Computed values

| crystal | symmetry | functional | conduction-band effective mass [m0] |
|---|---|---|---|
| Sr3Pm2UP6 | C2/m | r2SCAN+rVV10 | 7.70 |
| Na4Ag3PbF12 | Im-3 | DFT-r2SCAN | 39.00 |
| barium diselenide | Cm | r2SCAN+rVV10 | 0.55 |
| C10H8N2O3S | P-1 | r2SCAN+rVV10 | 3.10 |
| C8H24N6NiO4 | P-1 | r2SCAN+rVV10 | 20.00 |
| Na3In2RhO6 | C2/m | DFT-r2SCAN | 0.40 |
| Ag3InGa8Se14 | Cm | r2SCAN+rVV10 | 0.58 |
| Ag2GaAlO4 | I-4 | DFT-r2SCAN | 0.31 |
| KTlB2Br8 | R-3 | r2SCAN+rVV10 | 2.20 |
| K3Mg2HgF9 | P-3m1 | DFT-r2SCAN | 0.89 |
| Rb4UBr7 | C2/m | r2SCAN+U | 2.00 |
| Zn2(BO3)(OH)·H2O | P1 | r2SCAN+rVV10 | 0.50 |
| CaCuP | P6_3/mmc | HSE06 + spin-orbit coupling | 0.73 |
| Na2BaFeV2O8 | C2/m | r2SCAN+U | 3.70 |
| W2O3(PO4)2 | Pnnm | DFT-r2SCAN | 3.60 |
| RbBi(SeO4)2 | P-3 | DFT-r2SCAN | 0.67 |